DFT results

[r2SCAN+D3(BJ)] hexagonal Ca2Zn2SiGe (P-6m2), (11-20) surface plane, film 6.3 angstroms in thickness: work function φ = 4.1 eV
[PBE0] hexagonal Bi2Si3O9 (P63/m), Se substitutional on Bi, 1 in every 4 substituted: theoretical largest spacing between adjacent energy levels near the Fermi level = 3.237 eV, net spin magnetisation per cell = 1 μ_B, largest local magnetic moment (spin contribution) = 0.475 μ_B
[rVV10] rhombohedral Sn2SSe (R3m), In substitutional on Sn (next to 3 S), 1 in every 14 substituted: lattice constant a = 4.073 angstrom, unit-cell parameter c = 23.70 angstrom, ⟨d⟩ from the doped site to its 3 NNs = 2.987 angstrom, volumetric strain based on volume per atom = -0.631 %
[DFT-HSE06] trigonal Cd8Se5Te3 (P3m1), neutral vacant Te site (site 1 of 3), 48-atom supercell: average outward relaxation of the first-neighbor shell around the defect = -0.371 angstrom, largest displacement of a host atom = 0.674 angstrom
[DFT-r2SCAN] monoclinic magnesium zinc oxide MgZn2O3 (Pm), neutral vacant O site (site 2 of 6), 24-atom supercell: average outward relaxation of the first-neighbor shell around the defect = -0.136 angstrom, largest displacement of a host atom = 0.265 angstrom
[HSE03] orthorhombic Pd-Al compound Pd2Al (Pnma), (0 0 1) surface plane, film 7.8 angstroms in thickness: N(E) within ~0.2 eV of E_F = 0.287 states/eV per atom
[TASK] tetragonal SnC6Si (I-4): absorption edge at α = 10 μm⁻¹ = 4.176 eV, R at 589 nm = 23.78 %, refractive index n (λ = 589 nm) = 2.904, Im(ñ) at 589 nm = 0.016, refractive index n (λ = 193 nm) = 3.815, Im(ñ) at 193 nm = 1.569
[HSE06@PBE] CdSeO4 (Pmn21), (100) surface, 13.1 Å film: theoretical E_g = 4.0 eV
[DFT-r2SCAN] In4Ga2N5As (P1), neutral Ga interstitial, 24-atom cell (remark: doubtful: a label or description may not fit the structure that was computed): largest displacement of a host atom = 2.818 angstrom
[DFT-HSE06] monoclinic silver fluoride Ag3F8 (P21/c), Hg substitutional on Ag (site 1 of 2), Hg doping level: 8.33%: N(E) within ~0.4 eV of E_F = 0.171 states/eV per atom
[BEEF-vdW] orthorhombic Ta-Mo compound Ta3Mo (Imma), (0 0 1) surface plane, film 9.2 angstroms in thickness (remark: doubtful: it includes the strain energy of another functional's geometry): E_surf = 2.6 J m-2
[DFT-PBEsol] trigonal zirconium titanium molybdenum nitride Zr2TiMo3N6 (P312), C substitutional on N, 1 in every 18 substituted: energy of substitution = 1.8 eV
[DFT-PBEsol] Pd-Zn compound Pd2Zn5, thin film exposing the (100) face, roughly 13 angstroms thick: lattice constant a = 2.709 angstrom, length of lattice vector b = 8.707 angstrom, average nearest-neighbor distance = 2.555 angstrom, thickness between the outermost atoms = 12.24 angstrom
[DFT-PBEsol] Al2Ga3NP4 (C2): atomic volume = 18 Å³ per atom
[BEEF-vdW] Mo2C (Pbcn), Si substituting for C, 12.5% Si: N(E) within ~0.4 eV of E_F = 0.635 states/eV per atom
[PET-OMAD-S (machine-learned potential)] monoclinic Ga6PAs5 (C2), neutral Cu interstitial defect, supercell size: 36 atoms, reference: pure elements: E_f = 1.3 eV